Computed values

| compound | case | functional | remark | mean optical dielectric constant |
|---|---|---|---|---|
| tetragonal (P42/nmc) ZrO2 with Ge on 6.25% of the cation sites and Ti on 6.25% of the cation sites | stress-free, one quasi-random Zr28Ge2Ti2O64 cell | GGA-PBEsol | not checked against measurements | 5.59 |
| terbium-doped Hf0.5Zr0.5O2, monoclinic P21/c polymorph, 6.25% cation-site substitution, 1.56% of O sites vacant as compensation | stress-free, one quasi-random Hf15Zr15Tb2O63 cell | DFT-LDA | not checked against measurements | 5.05 |
| tetragonal phase of ZrO2 (space group P42/nmc) with N and Cl substituted on 3.12% and 3.12% of the anion sites, respectively | stress-free, Zr32O60N2Cl2 cell | r2SCAN+rVV10 | not checked against measurements; the tetragonal cell is distorted, and is tetragonal only on average | 5.18 |
| polar orthorhombic (Pca21) Hf0.5Zr0.5O2 with Gd on 6.25% of the cation sites, Si on 3.12% of the cation sites and compensating vacancies on 1.56% of the O sites | stress-free, one quasi-random Zr15Hf14Gd2SiO63 cell | DFT-LDA | not checked against measurements | 5.21 |
| Y- and P-codoped o-Hf0.5Zr0.5O2 (Pca2₁), Y at 3.12% and P at 3.12% of the cation sublattice | stress-free, one quasi-random Hf15Zr15YPO64 cell | GGA-PBEsol | not checked against measurements | 5.22 |
| monoclinic (P21/c) HfO2 with La on 12.5% of the cation sites, Si on 6.25% of the cation sites and compensating vacancies on 3.12% of the O sites | stress-free, one quasi-random Hf26La4Si2O62 cell | HSE | not checked against measurements; the monoclinic phase is strongly distorted; a more distorted form of the stress-free monoclinic phase is lower | 4.10 |
| sodium-doped ZrO2, monoclinic P21/c polymorph, 6.25% cation-site substitution, 4.69% of O sites vacant as compensation | stress-free, one quasi-random Zr30Na2O61 cell | r2SCAN+rVV10 | not checked against measurements | 4.67 |
| tetragonal (P42/nmc) Hf0.5Zr0.5O2 with La on 6.25% of the cation sites and Cl on 3.12% of the anion sites | stress-free, one quasi-random Hf15Zr15La2O62Cl2 cell | HSE | not checked against measurements; the tetragonal cell is distorted, and is tetragonal only on average | 4.54 |